Calculated properties

## the reactant complex of the gas-phase protolysis Al(CH3)Cl2 + HCl → AlCl3 + CH4, singlet
ωB97X-D3(BJ) results
Al-C internuclear distance for the bond broken in going from reactants to products: 1.93 angstrom
Mayer bond index of the Al-C bond that the reaction cleaves: 1.12
H-Cl internuclear distance for the bond broken in going from reactants to products: 1.29 angstrom
Mayer bond index of the H-Cl bond that the reaction cleaves: 0.93
Al-Cl bond distance (bond that forms during the reaction): 2.58 angstrom
Mayer bond order (MBO) of the Al–Cl bond created during the reaction: 0.35

## the gas-phase protolysis Al(CH3)3 + CH3C(O)OH → Al(CH3C(O)O)(CH3)2 + CH4
ωB97X-D3(BJ) results
length of the first reactant's aluminum–carbon bond undergoing reaction: 1.96 angstrom
Al–C Mayer bond order in the first reactant (reacting bond): 1.05
Hirshfeld stockholder charge of the first reactant's aluminum atom: 0.59 e
length of the reacting H–O bond in the second reactant: 0.97 angstrom
H-O Mayer BO (reacting bond, reactant 2): 0.95

## gas-phase protonolysis TS for Al(C2H5)2(OH) + H2O → Al(C2H5)(OH)2 + C2H6, reaction path with 2S+1 = 1
ωB97X-D3(BJ) results
length of the breaking Al–C bond: 2.11 angstrom
Mayer bond order of the breaking Al–C bond: 0.68
length of the breaking H–O bond: 1.18 angstrom
Mayer bond order of the breaking H–O bond: 0.54
interatomic distance R(Al-O) of the incipient bond: 1.89 angstrom
forming-bond Al-O Mayer BO: 0.64